{"formula": "4H-silicon carbide", "sg": "P63mc, no. 186", "case": "Si-site Os, 4H polytype, charge +2, spin 1, on the quasi-cubic site of Si, about C3v symmetry, nucleus: C with 1 Os at 1.94 Å and 3 Si at 1.94 Å, 1.94 Å from the atom with the most spin", "xc": "PBEsol on HSE06 geometries", "A_iso(¹³C) [MHz]": -6.28, "anisotropic ¹³C HFC A_aniso (A∥ = A_iso + 2A_aniso) [MHz]": -2.20, "atomic spin population (Voronoi partitioning) [electrons]": 0.106}